Calculated properties

Compound, Theory, Calculated Tauc gap [eV], Refractive index at 1550 nm
a-InTe (atomic ratio In:Te = 10:90), r2SCAN with HSE06's shift, 0.708, 4.522